Relaxed structures from a DFT study of the gas-phase protolysis Ti(CH3)2Cp2 + CH3OH → Ti(CH3O)(CH3)2Cp + CpH

They can include metastable forms and fragments. Learned potentials proposed many of the starting structures.

A free molecule (8 C, 14 H, 1 O and 1 Ti atoms, singlet), relaxed in ωB97X-D3(BJ):
24
pbc="F F F"
Ti -0.303 -0.174 -0.147
C -1.555 0.57 -1.643
H -1.955 -0.329 -2.147
H -1.011 1.168 -2.392
H -2.397 1.166 -1.257
C -1.59 -1.488 0.838
H -2.427 -0.989 1.353
H -1.061 -2.13 1.562
H -1.996 -2.136 0.04
C 2.085 -1.695 -1.382
H 2.871 -1.091 -0.893
H 2.219 -2.749 -1.083
H 2.219 -1.624 -2.475
O 0.812 -1.247 -1.02
C -0.7 1.628 1.367
H -1.728 1.904 1.606
C 0.075 0.655 2.044
H -0.243 0.071 2.906
C 1.322 0.553 1.379
H 2.129 -0.134 1.634
C 1.315 1.464 0.293
H 2.116 1.6 -0.435
C 0.064 2.13 0.287
H -0.263 2.876 -0.436
